DFT results

Q: What does r2SCAN+rVV10 give for one NO molecule in SiO<sub>2</sub> in the amorphous state (at one cell's bottleneck, in a ring of 9 Si and 9 O atoms, centred 2.25 Å from the nearest atom of the undisturbed glass, closest contact O to O 2.51 Å, at the transition state) (remark: a learned potential made the glass; the search can miss sites where the gas takes an electron or reacts)?
A: The overall charge on the molecule by Bader partitioning is -0.02 e, the retained fraction of the free molecule's spin moment, m/m<sub>free</sub> is 0.97, the molecular bond length d is 1.165 Å, the maximum displacement magnitude among the glass matrix atoms is 0.31 Å and the E<sub>strain</sub> (glass) is 0.31 eV.

Task: estimate the r2SCAN+rVV10 result for one CH4 molecule in organosilicate glass (SiCOH) with two methyl groups to three Si (modelled as Si27C18O45H54) (at one cell's lowest site, centred 3.05 Å from the nearest atom of the undisturbed glass, closest contact H to H 2.53 Å, at rest) (remark: the glass is a bond-switching model).
Answer: overall charge on the molecule by Bader partitioning 0.00 e, greatest distance between bonded atoms of the molecule 1.092 Å, maximum displacement magnitude among the glass matrix atoms 0.30 Å and E<sub>strain</sub> (glass) 0.01 eV